Calculated properties

At the AM05 level, NbV5C2N4 (space group Amm2, no. 38) shows a mean density of states in a window of roughly ±0.4 eV centred on E_F of 0.355 states/eV per atom.
According to MS2, Cu3Au3Ga2 (space group Fmmm) has a mean density of states in a window of roughly ±0.4 eV centred on E_F of 0.311 states/eV per atom.
At the r2SCAN level, Nb3Ta2HfC6 (space group P4/mmm, no. 123) shows a mean density of states in a window of roughly ±0.4 eV centred on E_F of 0.324 states/eV per atom.
At the PBEsol level, Ga3AlInCuO8 (space group R3m, no. 160) shows a mean density of states in a window of roughly ±0.4 eV centred on E_F of 0.436 states/eV per atom, a Hill shear modulus of 59.34 GPa, a VRH-averaged elastic modulus E of 160.0 GPa, a frequency of the highest optical mode at Γ in the computed cell of 712.6 cm⁻¹, a mixing enthalpy with respect to F-43m CuInAl4O8 and F-43m CuInGa4O8 of 3.120 meV per atom and a Poisson's ratio (Voigt–Reuss–Hill average) of 0.348.
At the vdW-DF level, IrO3 (space group R-3c) shows a mean density of states in a window of roughly ±0.4 eV centred on E_F of 0.564 states/eV per atom.
According to rev-vdW-DF2, Al6Pt4RhIr (space group I4/mmm, no. 139) has a mean density of states in a window of roughly ±0.4 eV centred on E_F of 0.307 states/eV per atom.
At the optB88-vdW level, CoFe2Si (space group I-4m2, no. 119) shows a mean density of states in a window of roughly ±0.4 eV centred on E_F of 0.600 states/eV per atom, a spin polarisation near the Fermi level of 1.93 % and a maximum atom-resolved spin moment of 2.586 Bohr magnetons.
At the HSE06 level, BaCa4Mg (space group P4/mmm) shows a mean density of states in a window of roughly ±0.4 eV centred on E_F of 0.877 states/eV per atom.
According to PBEsol, PtPd5La4Ca2 (space group I4/mmm, no. 139) has a mean density of states in a window of roughly ±0.4 eV centred on E_F of 0.606 states/eV per atom, a Hill shear modulus of 22.31 GPa, a VRH-averaged elastic modulus E of 60.37 GPa, a frequency of the highest optical mode at Γ in the computed cell of 195.2 cm⁻¹, a mixing enthalpy with respect to P4/mmm CaLa2Pd3 and P4/mmm CaLa2Pt3 of -6.197 meV per atom and a Poisson's ratio (Voigt–Reuss–Hill average) of 0.353.
At the HSE12 level, Ti5ZrC6 (space group P4/mmm, no. 123) shows a mean density of states in a window of roughly ±0.4 eV centred on E_F of 0.091 states/eV per atom.
At the vdW-DF-cx level, vanadium phosphide (VP) (space group P-6m2, no. 187) (remark: doubtful: the average over energy may be far from the value at the Fermi level itself, and can even change the other way) shows a mean density of states in a window of roughly ±0.4 eV centred on E_F of 0.494 states/eV per atom.
At the rVV10 level, Mo2WO8 (space group P-3m1, no. 164) (under biaxial strain of +3% in the (0001) plane) shows a mean density of states in a window of roughly ±0.4 eV centred on E_F of 0.338 states/eV per atom, a strain-induced change in total energy of 11.21 meV per atom and a direction-averaged in-plane stress σ_ip (positive for tension) of 3.861 GPa.
At the LDA level, chromium (Cr) (space group Im-3m, no. 229) shows a mean density of states in a window of roughly ±0.4 eV centred on E_F of 0.752 states/eV per atom, a Hill shear modulus of 138.1 GPa, a VRH-averaged elastic modulus E of 359.5 GPa, an elastic tensor component C11 of 573.3 GPa, an elastic tensor component C12 of 165.1 GPa and an elastic tensor component C44 of 105.9 GPa. As measured, it has a shear modulus of 115 GPa (bcc, polycrystal), a Young's modulus of 289 GPa (293 K), a C11 of 346 GPa (single crystal), a C12 of 67.8 GPa (bcc, single crystal, 298 K, adiabatic) and a C44 of 100.8 GPa (bcc, single crystal, 298 K, adiabatic).
At the r2SCAN level, Ru6Nb4YLa (space group I4/mmm, no. 139) shows a mean density of states in a window of roughly ±0.4 eV centred on E_F of 0.640 states/eV per atom, a frequency of the highest optical mode at Γ in the computed cell of 260.4 cm⁻¹ and a mixing enthalpy with respect to P4/mmm YNb2Ru3 and P4/mmm LaNb2Ru3 of 17.45 meV per atom.
At the r²SCAN+SOC level, CuIr2Ta (space group Immm, no. 71) shows a mean density of states in a window of roughly ±0.4 eV centred on E_F of 0.527 states/eV per atom.
At the r2SCAN level, Ru2SrGeP (space group I4mm, no. 107) shows a mean density of states in a window of roughly ±0.4 eV centred on E_F of 0.436 states/eV per atom.